Calculated properties

IrAl intermetallic [Pm-3m, cubic], self-supporting film (orientation (110), thickness 0.64 nm), slab of 3 atomic layers, ordered O adlayer (7.9 atoms/nm²) on the top surface, 300 K, transport along [001] by PBEsol on rescaled r2SCAN geometries (remark: not checked against measurements) → width-normalized ballistic conductance at ΔEF = -0.2 eV 6.82 G₀/nm, width-normalized ballistic conductance at ΔEF = -0.1 eV 7.27 G₀/nm, width-normalized ballistic conductance at ΔEF = +0.1 eV 7.31 G₀/nm, width-normalized ballistic conductance at ΔEF = +0.2 eV 7.30 G₀/nm
hydrogen at a Σ7 (321)[-111] symmetrical tilt grain boundary in face-centered cubic copper, interstitial solute, areal density 4.18 nm⁻² by LAK + Landauer transport (remark: the same calculation in r2SCAN missed its lab check on pure metals' clean boundaries; may not be converged) → change in specific resistance relative to the clean grain boundary 0.116 fΩ m², RA 0.278 fΩ m², electron reflection coefficient R (mean) 24.1 %, Landauer G/A 0.8681 ×10¹⁵ S/m²